Computed values

Within transition-state theory on ωB97M-V//PBE0-D3(BJ), the gas-phase reaction SiHMe(OEt)2 + HF → SiHMeF(OEt) + EtOH (remark: not checked against measurements; the barrier from the reactants' complex may be much higher) is found to have a log10 of the pseudo-first-order rate constant in s⁻¹ at 100 Pa of co-reactant and 200 °C of -3.0, a log10 of the pseudo-first-order rate constant in s⁻¹ at 100 Pa of co-reactant and 300 °C of -2.1 and a log10 of the pseudo-first-order rate constant in s⁻¹ at 100 Pa of co-reactant and 400 °C of -1.5.
Within transition-state theory on PBE0-D3(BJ), the gas-phase reaction Rh(iPr-amd)3 + H2 → RhH(iPr-amd)2 + HiPr-amd (iPr-amd: N,N'-diisopropylacetamidinato) (remark: not checked against measurements; oxidative addition wasn't searched) is found to have a log10 of the pseudo-first-order rate constant in s⁻¹ at 100 Pa of co-reactant and 200 °C of -9.8, a log10 of the pseudo-first-order rate constant in s⁻¹ at 100 Pa of co-reactant and 300 °C of -7.3 and a log10 of the pseudo-first-order rate constant in s⁻¹ at 100 Pa of co-reactant and 400 °C of -5.6.
the gas-phase reaction Sc(OEt)3 + H2O → Sc(OH)(OEt)2 + EtOH was studied in transition-state theory on ωB97M-V//PBE0-D3(BJ) (remark: not checked against measurements; the saddle lies below the separated products; the reactants first form a complex; the barrier from the reactants' complex may be much higher), where its log10 of the pseudo-first-order rate constant in s⁻¹ at 100 Pa of co-reactant and 400 °C equals 6.4.
the gas-phase reaction HfCp(NMe2)3 + HF → HfF(NMe2)3 + CpH was studied in transition-state theory on ωB97M-V//PBE0-D3(BJ) (remark: not checked against measurements; the barrier from the reactants' complex may be much higher), where its log10 of the pseudo-first-order rate constant in s⁻¹ at 100 Pa of co-reactant and 200 °C equals -1.7, its log10 of the pseudo-first-order rate constant in s⁻¹ at 100 Pa of co-reactant and 300 °C equals -1.0 and its log10 of the pseudo-first-order rate constant in s⁻¹ at 100 Pa of co-reactant and 400 °C equals -0.5.
the gas-phase reaction Co(MeCp)2 + H2 → Co(MeCp)H + MeCpH was studied in transition-state theory on ωB97M-V//PBE0-D3(BJ) (remark: not checked against measurements; a ground state's spin is unsure; the products need a change of spin; oxidative addition wasn't searched), where its log10 of the pseudo-first-order rate constant in s⁻¹ at 100 Pa of co-reactant and 200 °C equals -12.6, its log10 of the pseudo-first-order rate constant in s⁻¹ at 100 Pa of co-reactant and 300 °C equals -9.7 and its log10 of the pseudo-first-order rate constant in s⁻¹ at 100 Pa of co-reactant and 400 °C equals -7.7.
Within transition-state theory on ωB97M-V//PBE0-D3(BJ), the gas-phase reaction Sc(OMe)3 + H2O → Sc(OH)(OMe)2 + MeOH (remark: not checked against measurements; the saddle lies below the separated products; the reactants first form a complex; the barrier from the reactants' complex may be much higher; at the collision or kT/h limit) is found to have a log10 of the pseudo-first-order rate constant in s⁻¹ at 100 Pa of co-reactant and 200 °C of 7.0.
Within transition-state theory on r2SCAN-D4//PBE0-D3(BJ), the gas-phase reaction Ga(tBu)3 + NH3 → Ga(tBu)2(NH2) + isobutane (remark: not checked against measurements; the barrier from the reactants' complex may be much higher) is found to have a log10 of the pseudo-first-order rate constant in s⁻¹ at 100 Pa of co-reactant and 200 °C of -3.1, a log10 of the pseudo-first-order rate constant in s⁻¹ at 100 Pa of co-reactant and 300 °C of -2.1 and a log10 of the pseudo-first-order rate constant in s⁻¹ at 100 Pa of co-reactant and 400 °C of -1.4.
the gas-phase reaction Rh(iPr-amd)(C2H4)2 + NH3 → Rh(NH2)(C2H4)2 + HiPr-amd (iPr-amd: N,N'-diisopropylacetamidinato) was studied in transition-state theory on CCSD(T)//PBE0-D3(BJ) (remark: not checked against measurements; the saddle lies below the separated products; the barrier from the reactants' complex may be much higher), where its log10 of the pseudo-first-order rate constant in s⁻¹ at 100 Pa of co-reactant and 200 °C equals -5.0, its log10 of the pseudo-first-order rate constant in s⁻¹ at 100 Pa of co-reactant and 300 °C equals -2.4 and its log10 of the pseudo-first-order rate constant in s⁻¹ at 100 Pa of co-reactant and 400 °C equals -0.6.
the gas-phase reaction AlH3(NMe3) + HF → AlH2F(NMe3) + H2 was studied in transition-state theory on CCSD(T)//PBE0-D3(BJ) (remark: not checked against measurements; the reactants first form a complex; the barrier from the reactants' complex may be much higher), where its log10 of the pseudo-first-order rate constant in s⁻¹ at 100 Pa of co-reactant and 200 °C equals 2.5, its log10 of the pseudo-first-order rate constant in s⁻¹ at 100 Pa of co-reactant and 300 °C equals 2.6 and its log10 of the pseudo-first-order rate constant in s⁻¹ at 100 Pa of co-reactant and 400 °C equals 2.6.
Within transition-state theory on r2SCAN-D4//PBE0-D3(BJ), the gas-phase reaction RhCp(C2H4)2 + NH3 → Rh(NH2)(C2H4)2 + CpH (remark: not checked against measurements; the saddle lies below the separated products; the barrier from the reactants' complex may be much higher) is found to have a log10 of the pseudo-first-order rate constant in s⁻¹ at 100 Pa of co-reactant and 200 °C of -13.9, a log10 of the pseudo-first-order rate constant in s⁻¹ at 100 Pa of co-reactant and 300 °C of -11.2 and a log10 of the pseudo-first-order rate constant in s⁻¹ at 100 Pa of co-reactant and 400 °C of -9.2.
Within transition-state theory on PBE0-D3(BJ), the gas-phase reaction CoI2 + H2 → CoHI + HI (remark: not checked against measurements; the saddle lies below the separated products; spin-orbit coupling is treated only roughly; oxidative addition wasn't searched) is found to have a log10 of the pseudo-first-order rate constant in s⁻¹ at 100 Pa of co-reactant and 200 °C of -9.2, a log10 of the pseudo-first-order rate constant in s⁻¹ at 100 Pa of co-reactant and 300 °C of -6.2 and a log10 of the pseudo-first-order rate constant in s⁻¹ at 100 Pa of co-reactant and 400 °C of -4.3.
Within transition-state theory on ωB97M(2)//ωB97M-V, the gas-phase reaction Ir(MeCp)(cod) + NH3 → Ir(NH2)(cod) + MeCpH (cod: 1,5-cyclooctadiene) (remark: not checked against measurements; the saddle lies below the separated products; a species has a lower, rearranged form; the barrier from the reactants' complex may be much higher) is found to have a log10 of the pseudo-first-order rate constant in s⁻¹ at 100 Pa of co-reactant and 200 °C of -18.6, a log10 of the pseudo-first-order rate constant in s⁻¹ at 100 Pa of co-reactant and 300 °C of -13.7 and a log10 of the pseudo-first-order rate constant in s⁻¹ at 100 Pa of co-reactant and 400 °C of -10.3.